Computed values

O diffusion along the coincidence interface of Rh(111) with O-terminated α-quartz SiO2(0001), 13:4 surface unit cells, twist angle 13.9°, in-plane strain in SiO2 of -1.5% and -1.5% | DFT-r2SCAN (remark: this method missed its lab check; an idealized interface) | E_a along [-101], with any defect formation energy included: 1.67 eV | E_a along [1-21], with any defect formation energy included: 1.67 eV | activation energy in the easiest direction minus the bulk value: 0.15 eV | lowest grain-boundary diffusion activation energy relative to bulk, including the segregation energy: -1.90 eV
Se transport along the Σ9 (221) symmetric [1-10]-tilt grain boundary in face-centered cubic Ag | DFT-r2SCAN (remark: this method missed its lab check) | E_a along [1-10], with any defect formation energy included: 0.57 eV | E_a along [11-4], with any defect formation energy included: 0.89 eV | activation energy in the easiest direction minus the bulk value: -0.64 eV | lowest grain-boundary diffusion activation energy relative to bulk, including the segregation energy: -0.97 eV
germanium impurity diffusion along the Σ7 [-111](321) STGB of FCC aluminum | DFT-PBEsol (remark: the same calculation in r2SCAN missed its lab check) | E_a along [-111], with any defect formation energy included: 0.85 eV | E_a along [1-45], with any defect formation energy included: 0.85 eV | activation energy in the easiest direction minus the bulk value: -0.44 eV | lowest grain-boundary diffusion activation energy relative to bulk, including the segregation energy: -0.71 eV
Mn diffusion in the fcc Cu matrix, away from grain boundaries | DFT-r2SCAN (remark: this method missed its lab check) | Arrhenius activation energy for diffusion, including any point-defect formation term: 1.89 eV
Ru self-diffusion along the (20-21)[1-210] symmetric tilt grain boundary in hcp Ru | DFT-r2SCAN (remark: this method missed its lab check) | E_a along [1-210], with any defect formation energy included: 2.97 eV | E_a along [10-1-4], with any defect formation energy included: 4.24 eV
Ge diffusion along the Σ9 (221)[1-10] symmetric tilt grain boundary in fcc Au | RPBE (remark: the same calculation in r2SCAN missed its lab check) | E_a along [1-10], with any defect formation energy included: 0.52 eV | E_a along [11-4], with any defect formation energy included: 0.59 eV
C diffusion in bulk bcc Nb | DFT-PBEsol (remark: the same calculation in r2SCAN missed its lab check) | Arrhenius activation energy for diffusion, including any point-defect formation term: 1.44 eV
diffusion of N along the Σ11 (113)[1-10] symmetric tilt GB in fcc Rh | DFT-r2SCAN (remark: this method missed its lab check) | E_a along [1-10], with any defect formation energy included: 0.93 eV | E_a along [33-2], with any defect formation energy included: 0.98 eV | activation energy in the easiest direction minus the bulk value: -0.30 eV | lowest grain-boundary diffusion activation energy relative to bulk, including the segregation energy: -0.83 eV
Re migration along the Σ5 (210)[001] symmetric tilt grain boundary in fcc Ir | RPBE (remark: the same calculation in r2SCAN missed its lab check) | E_a along [001], with any defect formation energy included: 3.00 eV | E_a along [1-20], with any defect formation energy included: 3.05 eV
Ti diffusion along the Σ9 (114)[1-10] symmetric tilt grain boundary in bcc W | DFT-r2SCAN (remark: this method missed its lab check) | E_a along [1-10], with any defect formation energy included: 3.17 eV | E_a along [22-1], with any defect formation energy included: 4.08 eV | activation energy in the easiest direction minus the bulk value: -2.40 eV | lowest grain-boundary diffusion activation energy relative to bulk, including the segregation energy: -2.88 eV
H diffusion along the Σ3 (111)[1-10] symmetric tilt grain boundary in bcc Mo | DFT-r2SCAN (remark: this method missed its lab check) | E_a along [1-10], with any defect formation energy included: 0.58 eV | E_a along [11-2], with any defect formation energy included: 0.59 eV | activation energy in the easiest direction minus the bulk value: 0.41 eV | lowest grain-boundary diffusion activation energy relative to bulk, including the segregation energy: -0.52 eV
C diffusion along the coincidence interface of Rh(111) with N-terminated TiN(111), matched at 16:13 surface cells, rotated by 13.9°, TiN strained by -0.4% and -0.4% | DFT-r2SCAN (remark: this method missed its lab check; an idealized interface) | E_a along [-101], with any defect formation energy included: 1.18 eV | E_a along [1-21], with any defect formation energy included: 1.18 eV | activation energy in the easiest direction minus the bulk value: -0.43 eV | lowest grain-boundary diffusion activation energy relative to bulk, including the segregation energy: -0.57 eV
Mo self-diffusion along the coincidence interface of Mo(110) with Ti-terminated TiN(111), matched at 14:13 surface cells, rotated by 0.8°, TiN strained by 0.2% and -2.7% | DFT-r2SCAN (remark: this method missed its lab check; an idealized interface) | E_a along [-111], with any defect formation energy included: 3.84 eV | E_a along [1-12], with any defect formation energy included: 3.84 eV | activation energy in the easiest direction minus the bulk value: -0.57 eV
Cu self-diffusion along the coincidence interface of Cu(111) with two sheets of 2H-MoS2, 19:12 surface unit cells, twist angle 6.6°, in-plane strain in MoS2 of -0.2% and -0.2% | r2SCAN+rVV10 (remark: the same calculation in r2SCAN missed its lab check; an idealized interface) | E_a along [-101], with any defect formation energy included: 1.19 eV | E_a along [1-21], with any defect formation energy included: 1.19 eV | activation energy in the easiest direction minus the bulk value: -0.90 eV
Ta self-diffusion along the Σ5 (310)[001] symmetric tilt grain boundary in bcc Ta | DFT-r2SCAN (remark: this method missed its lab check) | E_a along [001], with any defect formation energy included: 1.77 eV | E_a along [1-30], with any defect formation energy included: 1.77 eV | activation energy in the easiest direction minus the bulk value: -2.12 eV
Ru self-diffusion along the coincidence interface of Ru(0001) with β-Si3N4(0001), matched at 25:3 surface cells, rotated by 30°, Si3N4 strained by 2.6% and 2.6% | RPBE (remark: the same calculation in r2SCAN missed its lab check; an idealized interface) | E_a along [2-1-10], with any defect formation energy included: 2.78 eV | E_a along [01-10], with any defect formation energy included: 2.78 eV | activation energy in the easiest direction minus the bulk value: -2.13 eV
Ti self-diffusion along the (11-21)[1-100] symmetric tilt grain boundary in hcp Ti | DFT-r2SCAN (remark: this method missed its lab check) | E_a along [1-100], with any defect formation energy included: 1.90 eV | E_a along [11-2-6], with any defect formation energy included: 1.90 eV